Computed values

Calculations on YMnB₂ [Pnma] with r2SCAN yield an energy gain of noncollinear order over the lowest collinear state of 24.8 meV per magnetic atom, an energy gain of noncollinear order at fixed geometry of 35.9 meV per magnetic atom, an energy gain of noncoplanar order over the lowest coplanar or collinear state of 0.0 meV per magnetic atom, a stabilization energy of the most stable spin configuration found, collinear or not, relative to the trial's own configuration of 24.8 meV per magnetic atom, an angle between the nearest non-collinear spins of 90 ° and a net magnetic moment per magnetic atom with unconstrained spin directions of 0.00 Bohr magnetons.